crystal	system	theory	remark	relative energy (polar phase set to zero) [meV per 4-atom cell]
SnS-structured monolayer GeSe	at +2% strain along the zigzag axis with the other axis held, in a form with no polar shift, on the polar form's lattice	r2SCAN meta-GGA	not checked against measurements	720.52